La3HfBi5 (P63/mcm), Pb atom occupying a Bi lattice site (7-fold site), dopant: Pb, 10%; AM05; density of states within about 0.4 eV of the Fermi energy 0.404 states/eV per atom
In3Ga2P5 (Cm), Cd atom occupying an In lattice site (site 1 of 3), 1/9 substitution; PET-OMat-S (machine-learned potential); substitution energy E_sub 0.65 eV
La2Ir5B4 (Fmmm), Co substituting for Ir (site 2 of 3), 1 in 15; MACE-MPA-0 (machine-learned potential); substitution energy E_sub 0.65 eV
Mg2Ga2Al3 (C2/m); mBEEF; density of states within about 0.2 eV of the Fermi energy 0.282 states/eV per atom